| compound | symmetry | functional | site magnetic moment (max.) [Bohr magnetons] | μ0M [T] | unsigned degree of spin polarisation at EF [%] | lowest energy among non-FM spin configurations, referenced to FM [meV per magnetic atom] |
|---|---|---|---|---|---|---|
| CoNi2B3 | Cmcm, orthorhombic | r2SCAN | 0.37 | 0.00 | 0.00 | -4 |